Computed values

[r²SCAN] ZnInGaO4 in R3m, W on In's site, ordered model, charge +3: W–O distance to the 3 nearest O neighbors = 1.90 Å, stretching force constant between tungsten and each of its 3 nearest oxygen atoms = 13.0 eV/Å², interatomic distance r between W and its 4th–6th closest O atoms = 2.00 Å, W–O stretching force constant for the 4th to 6th nearest O atoms = 4.5 eV/Å²
[PBEsol ΔSCF on r2SCAN+rVV10 geometries] amorphous SiO2 with 4.1 OH per nm², F atom (in a molecule with no bond to the surface; bonded to C; one of 6 alike) of intact adsorbed hexafluoroacetylacetone (enol), coverage 0.69 per nm² (remark: not checked against measurements; one small patch, and a learned potential made the glass; the surface is metastable, as it has a lower form): F 1s XPS chemical shift from F in the 1.34 Å F–C bond of gas-phase hexafluoroacetylacetone (Hhfac) = -0.71 eV